{"formula": "wurtzite ZnO", "sg": "P63mc", "case": "Ag on Zn's site, charge -1, no free-carrier scattering, 1e20 defects/cm³", "xc": "PBEsol (partly with r2SCAN force constants) + T-matrix and Boltzmann transport", "remark": "the same calculation in r2SCAN missed its lab check on dopants that give free carriers; the defect's scattering is probably a little low; the longest shear waves are probably too slow; rough, as an atom is too loosely held to be harmonic", "mean phonon-defect scattering rate (0.5 THz) [ns⁻¹]": 0.26, "mean phonon-defect scattering rate (1 THz) [ns⁻¹]": 140}